Computed values

bilayer of GaSe-type Ga2SSe (Se-Ga-Ga-S from the bottom) on PtSe2 with its upper layer shifted 5/6 of the cell's long diagonal from AbC CaaC stacking, bottom-up site labels, anion sites upper case, layers lattice-matched by strain, AbC AbbA located at 1/3; r2SCAN+rVV10 (remark: not checked against measurements); energy relative to AbC AbbA stacking 40.61 meV per unit cell; interlayer distance between facing atomic planes 3.600 Å; potential step (top vacuum minus bottom vacuum) -123.9 mV
Ga3≡N• dangling bond near the Si3N4/polar GaN interfaces, 1.0 Å into the GaN from its (000-1) nitrogen-face interface with Si3N4 (interface 2); TASK (remark: one site in one model; a metastable level in HSE06; the defect moves or rebonds away from this site; a nearby site is lower; a lower state of another sort isn't counted; involves a charge at which the stack's own anions bond to each other; the same calculation in HSE06 failed its lab check on Si and SiC); thermodynamic charge transition level ε(+1/0) referenced to the GaN valence band maximum 1.07 eV
3C-SiC (F-43m) with Ti on 1.56% of the Si sites (7.6×10²⁰ cm⁻³), periodic array of neutral dopants, at the undoped r2SCAN lattice; r2SCAN meta-GGA (remark: not checked against measurements); average relative change in lattice parameter for an unconstrained cell 0.137 %; linear lattice strain per unit dopant concentration 1.82 Å3; theoretical lattice-strain component of ΔEg upon doping 0.003 eV
clean (10-10) surface of GaN, C atom (in C4H10AlO; bonded to 3 H and C; one of 2 alike) of reacted AlMe2(OiPr) (split into C4H10AlO (on Ga and N) and CH3 (on Ga)), θ = 1.01 nm⁻²; HSE06 ΔSCF on r2SCAN+rVV10 geometries (remark: not checked against measurements; other products may be lower); C 1s binding energy shift relative to C bonded to 3 H and C in gas-phase AlMe2(OiPr) -0.61 eV